First-principles data

According to GFN1-xTB (tight binding), moissanite-6H (SiC) (+2% biaxial strain in the (0001) plane, other dimensions held) has a hole conductivity effective mass (directional harmonic mean) of 0.878 m_e, an E_strained − E_unstrained of 14.11 meV/atom and a half-trace of the in-plane stress tensor (compression negative) of 9.596 GPa. In experiments on SiC (6H, P63mc), the hole mass is 1 m_e (p-type, Hall measurements).
According to EAM (force field), NiAgCu2 in P4mm (remark: without LO-TO splitting) has a maximum zone-center phonon frequency (no LO-TO splitting) of 246 1/cm.
According to DFT (PBE), CuAlSSe in R3m (-1.5% biaxial strain in the (11-20) plane) (remark: doubtful: the gap is so narrow that the bands may be crossed or inverted) has a calculated smallest direct gap of 0.085 eV.
According to DFT (PBE), In5P3As2 in No. 160 has a lowest ω_opt(Γ) (< 0 if imaginary) of 34.02 1/cm.
According to GFN1-xTB (tight binding), Ti6CN5 in No. 10 (+0.8% biaxial strain in the (001) plane) has an E_strained − E_unstrained of 1.847 meV/atom and a half-trace of the in-plane stress tensor (compression negative) of 3.134 GPa.
At the DFT (PBE) level, Bi2FeAlO6 in P4/mmm (at 3 GPa) shows a (V − V0)/V0 of -1.553 %.
At the DFT (PBEsol) level, ScTaO4 in Pc shows a calculated smallest direct gap of 3.040 eV.
According to DFT (PBE), Ti4NbN5 in No. 12 has a length of lattice vector a of 10.06 Å, a cell parameter along the b axis of 3.026 Å, a lattice parameter c of 7.436 Å, a ρ_calc of 5.979 g/cm3, a mean nearest-neighbour distance of 2.113 Å and a conventional unit-cell parameter β of 119.6 deg.